tin ditelluride (I4/mmm, #139), Bi substituting for Sn (Bi_Sn), 1 in 10 by HSE06 → density of states within about 0.4 eV of the Fermi energy 0.455 states/eV per atom
ScGe (Pnma) by TASK → density of states within about 0.4 eV of the Fermi energy 0.405 states/eV per atom
Hf5Te4 (I4/m, #87), Sc substituting for Hf (Sc_Hf) (13-fold site), 1 in 15 by r2SCAN+rVV10+SOC → density of states within about 0.4 eV of the Fermi energy 0.586 states/eV per atom
Sr3Ca2Al5Sn (P-6m2, #187) by r²SCAN → density of states within about 0.4 eV of the Fermi energy 0.397 states/eV per atom
ordered In0.5Al0.5S (I4/mcm, #140), neutral Al self-interstitial (Al_i), 32-atom cell by r2SCAN+SOC → density of states within about 0.4 eV of the Fermi energy 0.104 states/eV per atom
ZrV2Ga4 (I4/mmm) by WC → density of states within about 0.4 eV of the Fermi energy 0.498 states/eV per atom
HfPd14Ag (P4/mmm, #123), neutral Hf-on-Pd antisite defect (Hf_Pd) (site 2 of 5), 32-atom cell by HSE06 (remark: doubtful) → density of states within about 0.4 eV of the Fermi energy 0.577 states/eV per atom
MgYZn (P31m, #157) by PBEsol → density of states within about 0.4 eV of the Fermi energy 0.741 states/eV per atom
Ca5Au2Sn (Fmmm, #69), Pt substituting for Au (Pt_Au), 1 in 8 by HSEsol → density of states within about 0.4 eV of the Fermi energy 0.468 states/eV per atom
Zr3Pt2AuAl3 (P31m, #157), neutral Au-on-Al antisite defect (Au_Al), 54-atom cell by BLYP → density of states within about 0.4 eV of the Fermi energy 0.572 states/eV per atom
W2FeB2 (P4/mbm, #127), Se substituting for B (Se_B), 1 in 12 by HISS → density of states within about 0.4 eV of the Fermi energy 0.334 states/eV per atom, DOS spin polarization near E_F 12.00 %, total spin magnetic moment of the cell 17.39 Bohr magnetons, maximum atom-resolved spin moment 2.781 Bohr magnetons
Ag4Al3 (I4mm, #107), Sn substituting for Al (Sn_Al) (site 3 of 3), 1 in 15 by HSE06 → density of states within about 0.4 eV of the Fermi energy 0.296 states/eV per atom